| compound | system | functional | remark | 0 K thermochemical limit for the reaction [eV] |
|---|---|---|---|---|
| gas-phase dissociative ionization e⁻ + Cu(acac)(NCMe) → Cu(NCMe)⁺ + acac + 2 e⁻ | NCMe: acetonitrile, acac: acetylacetonato | B2GP-PLYP-D3(BJ)//ωB97X-D3(BJ) | not checked against measurements | 9.86 |
| neutral loss of NH2 on electron ionization of gaseous Ir(NH2)2 (products: Ir(NH2)⁺ + NH2 + 2 e⁻) | - | ωB97M-V//ωB97X-D3(BJ) | not checked against measurements | 11.64 |
| dissociative ionization of gaseous HfOCl2 into HfOCl + Cl⁺ + 2 e⁻ by electron impact | - | B2GP-PLYP-D3(BJ)//ωB97X-D3(BJ) | not checked against measurements | 17.82 |
| CoF(g) + e⁻ → Co⁻(g) + F(g) | - | CCSD(T)//ωB97X-D3(BJ) | not checked against measurements; a ground state's spin is unsure | 3.76 |